Calculated properties

compound & space group & functional & shear modulus [GPa] & elastic modulus [GPa] & measured \\
\hline
BS & C2/m & DFT (r2SCAN) & 49 & 118 & - \\
As9P2Rb3 & Pbcn, No. 60 & r2SCAN+rVV10 & 3 & 9 & - \\
PbRe2O8 (lead perrhenate) & P-3, No. 147 & DFT (r2SCAN) & 11 & 27 & - \\
Co3Ge3IrSb6Te3 & R-3, No. 148 & DFT (r2SCAN) & 64 & 157 & - \\
Ca2Y & P-3m1, No. 164 & DFT (r2SCAN) & 11 & 29 & - \\
CoLaSb2 & P4/nmm, No. 129 & DFT (LDA) & 44 & 111 & - \\
Ca2Ge3O8 & C2/m, No. 12 & DFT (r2SCAN) & 64 & 168 & - \\
pyrite iron disulfide & Pa-3, No. 205 & DFT (r2SCAN) & 145 & 332 & shear modulus = 132.5 GPa (pyrite), Young's modulus = 286.8 GPa (pyrite, 298 K, average value) \\